First-principles data

## Y$_{2}$Zn$_{2}$Al$_{4}$SiGe [Amm2, No. 38]
r²SCAN results
volume: 18 Å³/atom

## calcium magnesium bismuth bromide (CaMgBiBr) [R-3m, No. 166]
HSE06+D3 results
density: 4.738 g/cm³
mean distance to the nearest neighbour: 2.920 Å
lattice constant a: 4.627 Å
lattice constant c: 40.07 Å
mean distance from the Br site to its 3 nearest neighbours: 2.978 Å

## BaZn$_{2}$Al$_{3}$ intermetallic [P6/mmm, No. 191]
PBEsol results
calculated band gap: 0.0 eV

## ordered Sn$_{0.125}$Ge$_{0.875}$ [I-42m, No. 121]
HSE06 results
volume: 24 Å³/atom

## zirconium nickel silicide (Zr$_{2}$NiSi$_{2}$) [Immm, No. 71]
HSE06 results
volume: 16 Å³/atom

## CaScZn$_{4}$ intermetallic [Pmmm, No. 47], (001) in-plane biaxial strain of -2%
PBEsol results
lowest optical phonon at the zone centre (negative if imaginary): 95.34 cm⁻¹

## VF$_{2}$Cl$_{2}$ [P2/c, No. 13], at a pressure of 4.5 GPa
rVV10 results
volume: 16 Å³/atom

## LiScAuTl [F-43m]
GW (G0W0 from r²SCAN) results
calculated smallest direct gap: 1.200 eV